Computed values

the potassium sodium copper arsenide KNaCuAs (No. 40) was studied in HSE, where its average distance between K and its 15 nearest neighbours equals 3.522 Å.